Simulation summary

| Formula | Symmetry | Functional | Result |
|---|---|---|---|
| Sc2AuAl | P4/mmm | DFT (r2SCAN) | electric field gradient V_zz at Sc 0.31 ×10²¹ V/m²; scandium electric field gradient (EFG) asymmetry parameter 0.00; Sc quadrupolar coupling magnitude 1.63 MHz; frequency of the uppermost Sc NQR line 0.350 MHz; electric field gradient V_zz at Al -1.30 ×10²¹ V/m²; aluminum electric field gradient (EFG) asymmetry parameter 0.00 |
| C17H9Cl2NO3Zn | P-1, no. 2 | r2SCAN+rVV10 | electric field gradient V_zz at N -6.55 ×10²¹ V/m²; nitrogen electric field gradient (EFG) asymmetry parameter 0.12; N quadrupolar coupling magnitude 3.24 MHz; frequency of the uppermost N NQR line 2.52 MHz; electric field gradient V_zz at Zn -1.32 ×10²¹ V/m²; zinc electric field gradient (EFG) asymmetry parameter 0.91 |
| V2Ni8As | C2/m, no. 12 | DFT (r2SCAN) | electric field gradient V_zz at V 1.50 ×10²¹ V/m²; vanadium electric field gradient (EFG) asymmetry parameter 0.19; V quadrupolar coupling magnitude 1.89 MHz; frequency of the uppermost V NQR line 0.403 MHz; electric field gradient V_zz at As 4.31 ×10²¹ V/m²; arsenic electric field gradient (EFG) asymmetry parameter 0.03 |
| SrCoCl4 | I41/a | r2SCAN+U+rVV10 | electric field gradient V_zz at Sr -0.42 ×10²¹ V/m²; strontium electric field gradient (EFG) asymmetry parameter 0.00; Sr quadrupolar coupling magnitude 3.06 MHz; frequency of the uppermost Sr NQR line 0.511 MHz; electric field gradient V_zz at Co 2.95 ×10²¹ V/m²; cobalt electric field gradient (EFG) asymmetry parameter 0.00 |
| Ra2Ca(BO3)2 | C2/m, no. 12 | DFT (r2SCAN) | electric field gradient V_zz at Ra 36.4 ×10²¹ V/m²; radium electric field gradient (EFG) asymmetry parameter 0.05; electric field gradient V_zz at Ca -1.13 ×10²¹ V/m²; calcium electric field gradient (EFG) asymmetry parameter 0.84; Ca quadrupolar coupling magnitude 1.11 MHz; frequency of the uppermost Ca NQR line 0.220 MHz |
| Yb2Sn | P63/mmc, no. 194 | DFT (r2SCAN) | electric field gradient V_zz at Sn 2.20 ×10²¹ V/m²; tin electric field gradient (EFG) asymmetry parameter 0.00 |
| CsInThBr6 | P-31c, no. 163 | r2SCAN+rVV10 | electric field gradient V_zz at Cs 3.48 ×10²¹ V/m²; cesium electric field gradient (EFG) asymmetry parameter 0.00; Cs quadrupolar coupling magnitude 0.289 MHz; frequency of the uppermost Cs NQR line 0.062 MHz; electric field gradient V_zz at In 3.48 ×10²¹ V/m²; indium electric field gradient (EFG) asymmetry parameter 0.00 |
| CsK2Ho(PO4)2 | P-3m1, no. 164 | DFT (r2SCAN) | electric field gradient V_zz at Cs -0.22 ×10²¹ V/m²; cesium electric field gradient (EFG) asymmetry parameter 0.00; Cs quadrupolar coupling magnitude 0.018 MHz; frequency of the uppermost Cs NQR line 0.004 MHz; electric field gradient V_zz at K -0.098 ×10²¹ V/m²; potassium electric field gradient (EFG) asymmetry parameter 0.00 |